Simulation summary

B1 Er4 Te3 (Cmmm) / r2SCAN+rVV10 / volume per atom: 25.8 A^3/atom
In15 Lu1 O48 Sc16 (R3) / r2SCANh / calculated E_gap: 4.84 eV
Al3 Ba1 Er1 N4 O3 Si1 (P63mc) / r2SCAN+rVV10 (remark: 4f moments left out) / magnetization M: 0.00 μB/atom
Pt1 Sb1 Te1 (P213), (100) facet / r2SCAN+rVV10 / workfunction: 4.68 eV
phenacite-type zinc orthogermanate / HSE06 / E_form: -1.67 eV/atom
Ba2 Ni1 Sn6 (P-3m1) / r²SCAN / shear modulus μ: 18 GPa / E-modulus: 46 GPa
Sr5CaAl2O8F2 (Fmm2) / r²SCAN / K0: 103 GPa
Pb3 S4 Sn1 (Pm-3m) / r2SCAN+rVV10 / shear modulus μ: 33 GPa / E-modulus: 83 GPa